DFT results

PET-OMat-S (machine-learned potential) gives C1 N1 Ta2 V2 (space group Imm2, No. 44) (remark: without LO-TO splitting) a top optical phonon of 710 cm-1.
HSE06 predicts that As5 Ga7 Sb2 (space group I-4m2, No. 119) has a calculated smallest direct gap of 0.867 eV.
N12 gives Mg1 N4 Sc2 Sn1 (space group I-42m, No. 121) a hole mass (harmonic mean over directions) of 1.749 m_e.
PET-OMat-S (machine-learned potential) gives Al1 Cd1 Sb1 Se1 (space group R3m, No. 160) a lowest optical phonon at the zone centre (negative if imaginary) of 40.79 cm⁻¹.